According to PBEsol, Cs2AlH5 (space group P4/mmm) has a mean electron effective mass of 0.51 electron masses.
According to r²SCAN+D3(BJ), C14Cl8S2 (space group P2_1/c) has a mean electron effective mass of 1.82 electron masses.
According to HSE06, BeCd3S4 (space group I-42m) (+2% uniaxial strain along [110]) has a mean electron effective mass of 0.21 electron masses.
According to r2SCAN, Cs3K2AuSb2 (space group R-3m) has a mean electron effective mass of 0.23 electron masses.
At the vdW-DF-C09 level, ZrMo2O8 (space group P-3m1) (under uniaxial strain of +2% in the [1-100] direction) shows a mean electron effective mass of 0.78 electron masses.
According to HSE06+D3, C2N4O4Se3 (space group C2/c) has a mean electron effective mass of 2.34 electron masses.
At the HSE06 level, Cd3Zn5S4Se4 (space group P3m1) (under an applied pressure of 2 GPa) shows a mean electron effective mass of 0.17 electron masses.
According to HISS, C2As2F12N2Te4 (space group P2_1/c) (under an applied pressure of 4 GPa) (remark: doubtful) has a mean electron effective mass of 1.29 electron masses.
According to LDA, Ag2ZnSiO4 (space group I-4) has a mean electron effective mass of 0.28 electron masses.
According to PBEsol, Pb2ZrSnO6 (space group Pmm2) has a mean electron effective mass of 0.35 electron masses.
According to r²SCAN+D3(BJ), Cu2Bi2O2SSe (space group P4mm) has a mean electron effective mass of 0.27 electron masses.
At the PBEsol level, C6H28N6S6Si2 (space group P-1) (remark: doubtful) shows a mean electron effective mass of 2.12 electron masses.
According to v2-sregTM, Sn3ZrS3Se5 (space group P3m1) has a mean electron effective mass of 0.52 electron masses.
According to MGGAC, Fr2TeCl6 (space group Fm-3m) (+2.4% isotropic strain within the (110) plane) (remark: doubtful) has a mean electron effective mass of 0.92 electron masses.
According to LDA, CCl3F3Ge (space group C2/m) has a mean electron effective mass of 3.26 electron masses.
According to MS2, InGaZnO4 (space group R3m) has a mean electron effective mass of 0.19 electron masses. Measurements on InGaZnO4 (amorphous) find an electron mass of 0.34 m_e.
At the PBEsol level, BiNbO4 (space group Cmc2_1) (under uniaxial strain of -2% in the [100] direction) (remark: doubtful) shows a mean electron effective mass of 0.78 electron masses.
At the PBEsol level, CsAgAu2Se2 (space group C2/m) (ε_biax = +1.6% in the (001) plane, all other strains zero) (remark: doubtful) shows a mean electron effective mass of 0.35 electron masses.
At the r2SCAN level, TiZrO4 (space group C2/m) (under uniaxial strain of -3% in the [001] direction) (remark: doubtful) shows a mean electron effective mass of 2.02 electron masses.
At the WC level, MgCd3Zn2Se6 (space group P3m1) shows a mean electron effective mass of 0.09 electron masses.
According to r2SCAN, InScZnO4 (space group R3m) (+2% isotropic strain within the (0001) plane) has a mean electron effective mass of 0.28 electron masses.
According to r²SCAN+D3(BJ)-ATM, beta-Lu2Si2O7 (under an applied pressure of 1.5 GPa) has a mean electron effective mass of 0.48 electron masses.
According to rVV10, C10H10Br2N2 (space group P-1) (under an applied pressure of 3 GPa) has a mean electron effective mass of 2.00 electron masses.
According to r²SCAN+D3(BJ), C22H24S2 (space group P-1) (under an applied pressure of 1.5 GPa) (remark: doubtful) has a mean electron effective mass of 4.53 electron masses.